Calculated properties

HSE06 (relaxed in HSE06) predicts that interstitial oxygen in amorphous InGaZnO4 quenched at 270 K/ps (peroxide-type site, coordination in charge state 0: O_a (Ga 1.95 Å, Zn 2.02 Å), O_b (Zn 1.95 Å, In 2.15 Å)) (remark: a learned potential made the glass; not checked against measurements, and a related check on crystals missed; one site in one model) has a (0/1-) level's depth below the conduction band minimum of 0.64 eV, a (1-/2-) level's depth below the conduction band minimum of 1.40 eV, a (0/2-) level relative to the valence band maximum of 1.56 eV, a (0/1-) level relative to the valence band maximum of 1.94 eV and a (1-/2-) level relative to the valence band maximum of 1.18 eV.